IrO3 (iridium(VI) oxide) (R-3c, #167) by r²SCAN (remark: with most of the surface rearranged) => elongation of the equilibrium shape 1.12, flatness of the equilibrium shape 1, share of the equilibrium shape on its main form of face 51 %, mean surface energy of the equilibrium shape 1.01 J/m², formation energy of a 5 nm particle -0.522 eV per atom, sphericity of the equilibrium shape 0.93
AlB2-type vanadium diboride (P6/mmm, #191) by r²SCAN => elongation of the equilibrium shape 1, flatness of the equilibrium shape 1.11, mean surface energy of the equilibrium shape 2.15 J/m², formation energy of a 5 nm particle -0.632 eV per atom, sphericity of the equilibrium shape 0.88
Ni3Zn (I4/mmm) by r²SCAN => elongation of the equilibrium shape 1, flatness of the equilibrium shape 1, mean surface energy of the equilibrium shape 1.92 J/m², formation energy of a 5 nm particle 0.065 eV per atom, sphericity of the equilibrium shape 0.92, share of the equilibrium shape on {001} 5.2 %
Sc4N3 (R-3m, #166) by r²SCAN => elongation of the equilibrium shape 1, flatness of the equilibrium shape 1.08, mean surface energy of the equilibrium shape 1.394 J/m², formation energy of a 5 nm particle -1.709 eV per atom
Sr4Cu2O7 (P21/c) by r2SCAN+U => elongation of the equilibrium shape 1.21, flatness of the equilibrium shape 1.26, share of the equilibrium shape on its main form of face 38 %, mean surface energy of the equilibrium shape 0.87 J/m², formation energy of a 5 nm particle -2.114 eV per atom
Co2ZrSi2 (I4/mmm, #139) by r²SCAN => elongation of the equilibrium shape 1, flatness of the equilibrium shape 1.296, share of the equilibrium shape on its main form of face 41 %, mean surface energy of the equilibrium shape 2.33 J/m², formation energy of a 5 nm particle -0.497 eV per atom, sphericity of the equilibrium shape 0.94
defect chalcopyrite zinc selenogallate by r2SCAN+rVV10 => elongation of the equilibrium shape 1.05, flatness of the equilibrium shape 1, share of the equilibrium shape on its main form of face 45 %, mean surface energy of the equilibrium shape 0.65 J/m², formation energy of a 5 nm particle -0.638 eV per atom, sphericity of the equilibrium shape 0.95
Ga3Ru4Mn (I4/mmm, #139) by r²SCAN => elongation of the equilibrium shape 1, flatness of the equilibrium shape 1.05, share of the equilibrium shape on its main form of face 49 %, mean surface energy of the equilibrium shape 2.25 J/m², formation energy of a 5 nm particle -0.101 eV per atom, sphericity of the equilibrium shape 0.96
Ba3SrTa2O9 (P-3m1) by r²SCAN => elongation of the equilibrium shape 1, flatness of the equilibrium shape 1.31, mean surface energy of the equilibrium shape 0.88 J/m², formation energy of a 5 nm particle -3.163 eV per atom, sphericity of the equilibrium shape 0.92, share of the equilibrium shape on {0001} 0.0 %
MgCa2BaSi2O8 (P-3, #147) by r²SCAN => elongation of the equilibrium shape 1, flatness of the equilibrium shape 1.034, share of the equilibrium shape on its main form of face 32 %, mean surface energy of the equilibrium shape 1.14 J/m², formation energy of a 5 nm particle -3.155 eV per atom, sphericity of the equilibrium shape 0.94
Tb4Se3 (R-3m, #166) by r2SCAN+rVV10 => elongation of the equilibrium shape 1.06, flatness of the equilibrium shape 1, mean surface energy of the equilibrium shape 0.81 J/m², formation energy of a 5 nm particle -1.571 eV per atom, sphericity of the equilibrium shape 0.84
Sn2Bi2Te5 (P-3m1, #164) by r2SCAN+rVV10 => elongation of the equilibrium shape 1, flatness of the equilibrium shape 2.49, share of the equilibrium shape on its main form of face 54 %, mean surface energy of the equilibrium shape 0.28 J/m², formation energy of a 5 nm particle -0.190 eV per atom, sphericity of the equilibrium shape 0.796
Ti6CN (P-31c, #163) by r²SCAN => elongation of the equilibrium shape 1.02, flatness of the equilibrium shape 1, share of the equilibrium shape on its main form of face 36 %, mean surface energy of the equilibrium shape 2.304 J/m², formation energy of a 5 nm particle -0.519 eV per atom, sphericity of the equilibrium shape 0.95
Ba6Bi3O2 (I4/mmm) by r2SCAN+rVV10 => elongation of the equilibrium shape 1, flatness of the equilibrium shape 1.543, share of the equilibrium shape on its main form of face 40 %, mean surface energy of the equilibrium shape 0.47 J/m², formation energy of a 5 nm particle -1.626 eV per atom, sphericity of the equilibrium shape 0.88
MnMoV6 (P4/mmm, #123) by r²SCAN => elongation of the equilibrium shape 1.06, flatness of the equilibrium shape 1, mean surface energy of the equilibrium shape 2.619 J/m², formation energy of a 5 nm particle 0.211 eV per atom
baryte (barium sulphate) by r²SCAN => elongation of the equilibrium shape 1.1, flatness of the equilibrium shape 1.09, share of the equilibrium shape on its main form of face 52 %, mean surface energy of the equilibrium shape 0.43 J/m², formation energy of a 5 nm particle -2.399 eV per atom, sphericity of the equilibrium shape 0.864